{"compound": "NdTiTaO₆", "space_group": "Pmc2₁", "method": "DFT-r2SCAN", "formation energy [eV/atom]": -3.45}